Computed values

| compound | symmetry | system | theory | remark | result |
|---|---|---|---|---|---|
| monoclinic Li$_2$NaInI$_4$ | No. 10 | - | r2SCAN | - | atomic volume 32.9 Å^3/atom |
| triclinic NaSeO$_4$ | No. 2 | - | PBEsol | without LO-TO splitting | maximum zone-center phonon frequency (no LO-TO splitting) 932 cm⁻¹ |
| monoclinic Y$_2$InCu$_3$O$_6$ | No. 12 | - | LDA | - | calculated direct gap E$_g$,dir 1.904 eV |
| Nb11Cu | Immm | - | r2SCAN | - | DOS within ~0.4 eV of E$_F$ 1.093 states/eV per atom |
| trigonal Nb$_2$Ru | No. 164 | in the Hf$_2$Ru lattice | r²SCAN+rVV10 | - | DOS within ~0.2 eV of E$_F$ 0.444 states/eV per atom |
| tetragonal Au$_2$InGaTe$_4$ | No. 82 | at a pressure of 8 GPa | r2SCAN | - | atomic volume 28.2 Å^3/atom |
| tetragonal Cs$_2$Na$_2$SeTe | No. 99 | - | RS-DDH | - | calculated direct gap E$_g$,dir 3.614 eV |
| Bi4SeTe5 | R-3m | +0.8% uniaxial strain along [1-100] | rVV10 | - | elastic strain energy 0.319 meV atom⁻¹; uniaxial normal stress (compression negative) 0.370 GPa |
| trigonal Sn$_3$Ge$_2$Si$_3$ | No. 156 | at a pressure of 0.5 GPa | r2SCAN | - | DOS within ~0.2 eV of E$_F$ 0.147 states/eV per atom |
| tetragonal Ti$_2$MoAl | No. 131 | - | SCAN+rVV10 | - | DOS within ~0.2 eV of E$_F$ 1.300 states/eV per atom |
| cubic Ba2 Mg1 O6 W1 | Fm-3m | constrained to the Ba2CdWO6 lattice | r²SCANh | - | calculated direct gap E$_g$,dir 4.071 eV |
| rhombohedral Pb$_4$MgSe$_5$ | No. 166 | - | PBEsol | - | G$_H$ 28.44 GPa; VRH Young's modulus 72.91 GPa; elastic constant C$_{11}$ 88.00 GPa; elastic constant C$_{12}$ 34.52 GPa; elastic constant C$_{13}$ 43.25 GPa |
| double perovskite Sr$_2$AlNbO$_6$ | - | (110) in-plane biaxial strain of +1% | r2SCAN | - | elastic strain energy 2.793 meV atom⁻¹; average in-plane stress (tensile positive) 3.726 GPa |
| rhombohedral InAl$_4$NAs$_4$ | No. 160 | - | PBEsol | - | formation energy -0.34 eV per atom |
| orthorhombic HfTi$_2$Ga | No. 47 | - | PBEsol | - | DOS within ~0.2 eV of E$_F$ 1.195 states/eV per atom; average Fermi velocity 2.608 10⁵ m/s; G$_H$ 52.03 GPa; VRH Young's modulus 136.1 GPa; direction-averaged Drude plasma frequency 4.368 eV; ⟨ρλ⟩ (orientational average) 9.077 10⁻¹⁶ Ω m² |
| trigonal InGaSSe | No. 156 | (0001) in-plane biaxial strain of -0.75% | r²SCAN+D3(BJ) | - | cell parameter a 3.771 Å; length of lattice vector c 8.146 Å; ρ 4.893 g/cm3; mean NN distance 2.490 Å; shortest Se–neighbor distance in the first coordination shell 2.590 Å; longest Se–neighbour distance in the first coordination sphere 2.590 Å |
| tetragonal MgZrRh | No. 129 | - | r²SCAN+rVV10 | - | DOS within ~0.4 eV of E$_F$ 0.565 states/eV per atom |
| Li2InAlTe4 | I-4 | - | r2SCAN | - | atomic volume 31.8 Å^3/atom |
| monoclinic Nb$_4$Au | No. 12 | - | PBEsol | - | atomic volume 17.3 Å^3/atom |
| tetragonal ZnY$_2$Sc | No. 123 | - | PBEsol | - | ρ(300 K) 75.8 μΩ-cm |
| BaLa2TiO6 | C2/m | - | vdW-DF2 | doubtful: it includes the strain energy of another functional's geometry | formation energy -3.46 eV per atom |
| tetragonal BaFe$_2$C$_2$ | No. 139 | - | PBEsol | - | bulk elastic modulus 131 GPa |
| cubic Ba$_4$O$_3$ | No. 215 | (111) in-plane biaxial strain of +3.6% | HSE06 | without LO-TO splitting | maximum zone-center phonon frequency (no LO-TO splitting) 319 cm⁻¹ |
| monoclinic HfSnSSe$_3$ | No. 8 | - | MN15-L | - | orientationally averaged effective hole mass (harmonic average) 0.613 m_0 |